Calculated properties

With LDA, we obtain for PtNiPb2O6 in R3 (remark: not the ground state) a N(E) within ~0.4 eV of EF of 0.444 states/eV per atom, a spin polarization near the Fermi level of -27.00 % and a highest spin moment of any atom of 1.248 Bohr magnetons. With r2SCAN+SOC, we obtain for a neutral Hf vacancy in Hf4Zr2CN5 in C2/m (36-atom cell, from the pure elements) (remark: doubtful: it includes the strain energy of another functional's geometry) a formation energy of 2.62 eV. Calculations on a neutral F monovacancy (V_F) in SrCrF₄ in No. 140 (24 atoms per supercell) with LAK yield a calculated width of the largest electronic gap close to EF of 1.228 eV and a calculated energy gap between occupied and unoccupied states of 1.228 eV. With LAK, we obtain for the (11-20) facet of Pb₃SSe₂ in No. 164 (8.5 Å thick film) (remark: doubtful: it includes the strain energy of another functional's geometry) a surface energy of 0.23 J/m².